Computed values

slab model of the tetragonal ZrO2 (112) surface (P42/nmc, free-standing, 8 cation layers), -1.5% biaxially strained bare slab, indexed to a 3.6 × 3.6 × 5.2 Å cell by HSE06 on r2SCAN+rVV10 geometries (remark: this method missed its lab check; the k-mesh can miss a band edge) → ionisation energy (from the bulk band edge, mean of both faces) 7.82 eV
slab model of the tetragonal HfO2 (100) surface (P42/nmc, free-standing, 5 cation layers), indexed with a = 3.6 Å, b = 3.6 Å, c = 5.2 Å, no adsorbates by one-shot HSE06 on r2SCAN+rVV10 orbitals and geometries (remark: not checked against measurements; the k-mesh can miss a band edge) → ionisation energy (mean of both faces) 6.15 eV, electron affinity (mean of both faces) 1.36 eV, calculated band gap (counting any surface states) 4.79 eV
isolated slab with 3 metal-atom layers built from bulk ferroelectric Pca21 Hf0.5Zr0.5O2 in the (001) orientation, polar axis c, Hf and Zr in alternate planes, 1×2 cell, with 1 × (O²⁻ added on the positive face and O²⁻ taken off on the negative face) per 53 Å² cell, faces named by its polarization as cut by HSE06 on r2SCAN+rVV10 geometries (remark: not checked against measurements; the film left that phase as it relaxed, and what it became depends on the search; the k-mesh can miss a band edge) → ionisation energy (polarization's positive face) 8.60 eV, ionisation energy (polarization's negative face) 8.12 eV, electron affinity (polarization's positive face) 3.23 eV, electron affinity (polarization's negative face) 2.75 eV, calculated band gap (counting any surface states) 5.37 eV